Calculated properties

According to r²SCAN+rVV10, C41H35FeNP2 (P1) has an energy of formation of 0.04 eV per atom.
According to DFT (r2SCAN), Cs3NdCr3O12 (C2/c) has an energy of formation of -2.33 eV per atom.
At the DFT (r2SCAN) level, Cs2PbCuF6 (Fm-3m) shows an energy of formation of -2.52 eV per atom.
At the r²SCAN+rVV10 level, C15H20O3 (P2_1) shows an energy of formation of -0.20 eV per atom.